formula  system  theory  remark  result
NH$_2$/NH-terminated amorphous Si$_3$N$_4$ (4.3 NH$_2$/nm², 4.3 NH/nm²)  reaction [C5H7O2]* + RuCpEt(CO)2 → [C5H7O2]Ru(C5H5)Et(CO)* + CO (RuCpEt(CO)2 = dicarbonyl(cyclopentadienyl)(ethyl)ruthenium) at a full inhibitor layer of acetylacetone (enol) (bound by Hacac + NH2* → C5H7O2* + NH3; 3.4 per nm²), less one molecule per cell,, 1.16 nm² cell, gas at 10 Pa  transition-state theory on optB88-vdW//r2SCAN+rVV10  not checked against measurements; an unconfirmed saddle; its edge-sharing tetrahedra may be unusually reactive; one patch of a glass that a learned potential made; the slab has a lower form; with estimated vibrations  log10 of the rate constant of the reaction from the adsorbed state in s⁻¹ (250 °C) -12.2
pristine TiN(100)  reaction [C2H3O2]* + WF6 → F* + [C2H3O2]WF5* at a full inhibitor layer of acetic acid (bound by AcOH → C2H3O2* + ½ H2; 5.6 per nm²), 1.78 nm² cell, gas at 10 Pa  transition-state theory on optB88-vdW//r2SCAN+rVV10  not checked against measurements; an unconfirmed saddle; its electronic state is in doubt; the adsorbed precursor is ionized, so this holds only at about one per cell; with estimated vibrations  log10 of the rate constant of the reaction from the adsorbed state in s⁻¹ (400 °C) 5.0
non-crystalline TiO$_2$ with 4.1 surface OH groups per square nanometer  reaction Ru(tmm)(CO)3 → Ru(tmm)(CO)2* + CO (Ru(tmm)(CO)3 = tricarbonyl(trimethylenemethane)ruthenium) at a full inhibitor layer of ethanol (bound by EtOH + OH* → C2H5O* + H2O; 4.1 per nm²), 1.46 nm² cell, gas at 10 Pa  transition-state theory on optB88-vdW//r2SCAN+rVV10  not checked against measurements; one patch of a glass that a learned potential made; with estimated vibrations  log10 of the rate constant of the reaction from the adsorbed state in s⁻¹ (250 °C) -6.1
non-crystalline SiO$_2$ with 4.1 surface OH groups per square nanometer  reaction [C11H19O2]* + Ru(tmm)(CO)3 → [C11H19O2]Ru(tmm)(CO)2* + CO (Ru(tmm)(CO)3 = tricarbonyl(trimethylenemethane)ruthenium) at a full inhibitor layer of 2,2,6,6-tetramethyl-3,5-heptanedione (enol) (bound by Hthd + OH* → C11H19O2* + H2O; 1.4 per nm²), less one molecule per cell,, 1.45 nm² cell, gas at 10 Pa  transition-state theory on HSE06-D3(BJ)//r2SCAN+rVV10  not checked against measurements; from a constrained structure, not a true saddle; one patch of a glass that a learned potential made; the slab has a lower form; with estimated vibrations  log10 of the rate constant of the reaction from the adsorbed state in s⁻¹ (250 °C) -30.6
clean (0001) facet of Ru  reaction Ti(NMe2)4 → Ti(NMe2)3* + NMe2* (Ti(NMe2)4 = tetrakis(dimethylamido)titanium) at a full inhibitor layer of bis(dimethylamino)dimethylsilane (bound by SiMe2(NMe2)2 → SiC6H17N2* + ½ H2; 1.9 per nm²), less one molecule per cell,, 1.57 nm² cell, gas at 10 Pa  transition-state theory on optB88-vdW//r2SCAN+rVV10  not checked against measurements; from a constrained structure, not a true saddle; the inhibitors move aside, over an unknown barrier; the top may be a constrained point on the way into the layer; with estimated vibrations  log10 of the rate constant of the reaction from the adsorbed state in s⁻¹ (250 °C) -1.3
non-crystalline HfO$_2$ with 6.7 surface OH groups per square nanometer  reaction O-H* + HfCp(NMe2)3 → O-Hf(C5H5)(NMe2)2* + HNMe2 (HfCp(NMe2)3 = (cyclopentadienyl)tris(dimethylamido)hafnium) at a full inhibitor layer of pyrrole (bound by pyrrole + OH* → C4H4N* + H2O; 3.3 per nm²), less one molecule per cell,, 1.19 nm² cell, gas at 10 Pa  transition-state theory on HSE06-D3(BJ)//r2SCAN+rVV10  not checked against measurements; an unconfirmed saddle; one patch of a glass that a learned potential made; with estimated vibrations  log10 of the rate constant of the reaction from the adsorbed state in s⁻¹ (250 °C) -3.4
non-crystalline Ta$_2$O$_5$ with 4.7 surface OH groups per square nanometer  reaction O-H* + MoO2Cl2 → O-MoOCl2(OH)* at a full inhibitor layer of butylphosphonic acid (bound by BuPO3H2 + OH* → PC4H10O3* + H2O; 4.7 per nm²), less one molecule per cell,, 1.27 nm² cell, gas at 10 Pa  transition-state theory on optB88-vdW//r2SCAN+rVV10  not checked against measurements; a surface atom is drawn up, over an unknown barrier; an unconfirmed saddle; one patch of a glass that a learned potential made; the reference layer relaxed to a lower form; the slab has a lower form; with estimated vibrations  log10 of the rate constant of the reaction from the adsorbed state in s⁻¹ (400 °C) -3.9
clean (110) facet of W  reaction [C2H3O2]* + HfCp(NMe2)3 → NMe2* + [C2H3O2]Hf(C5H5)(NMe2)2* (HfCp(NMe2)3 = (cyclopentadienyl)tris(dimethylamido)hafnium) at a full inhibitor layer of acetic acid (bound by AcOH → C2H3O2* + ½ H2; 7.4 per nm²), less one molecule per cell,, 1.48 nm² cell, gas at 10 Pa  transition-state theory on optB88-vdW//r2SCAN+rVV10  not checked against measurements; from a constrained structure, not a true saddle; with estimated vibrations  log10 of the rate constant of the reaction from the adsorbed state in s⁻¹ (250 °C) -54.6
clean (111) facet of Cu  reaction [C4H8S]H* + RuO4 → [C4H8S]ORuO2(OH)* at a full inhibitor layer of butanethiol (bound by BuSH → C4H9S* + ½ H2; 6.1 per nm²), 1.48 nm² cell, gas at 10 Pa  transition-state theory on optB88-vdW//r2SCAN+rVV10  not checked against measurements; an unconfirmed saddle; the adsorbed precursor is ionized, so this holds only at about one per cell; with estimated vibrations  log10 of the rate constant of the reaction from the adsorbed state in s⁻¹ (250 °C) 0.2
clean (110) facet of Mo  reaction SiMe3(NEt2) → SiMe3* + NEt2* (SiMe3(NEt2) = (diethylamino)trimethylsilane), 1.12 nm² cell, gas at 10 Pa  transition-state theory on optB88-vdW//r2SCAN+rVV10  r2SCAN+rVV10 missed its lab check on sticking probabilities; with estimated vibrations  log10 of the rate constant of the reaction from the adsorbed state in s⁻¹ (250 °C) 4.5
non-crystalline Al$_2$O$_3$ with 7.2 surface OH groups per square nanometer  reaction [C4H4N]* + MoO2Cl2 → Cl* + [C4H4N]MoO2Cl at a full inhibitor layer of pyrrole (bound by pyrrole + OH* → C4H4N* + H2O; 2.7 per nm²), less one molecule per cell,, 1.11 nm² cell, gas at 10 Pa  transition-state theory on optB88-vdW//r2SCAN+rVV10  not checked against measurements; from a constrained structure, not a true saddle; one patch of a glass that a learned potential made; the slab has a lower form; with estimated vibrations  log10 of the rate constant of the reaction from the adsorbed state in s⁻¹ (400 °C) 3.7
Cl-passivated Si(100)-2×1 with each dimer atom bonded to one Cl  reaction Si2H6 → SiH2(SiH3)* + H* (opening one of the surface's Si-Si bonds), 1.18 nm² cell, gas at 10 Pa  transition-state theory on rev-vdW-DF2//r2SCAN+rVV10  this method missed its lab check on sticking probabilities; a higher saddle may lie on the way; a lower, reacted state exists; with estimated vibrations  log10 of the rate constant of the reaction from the adsorbed state in s⁻¹ (250 °C) -8.3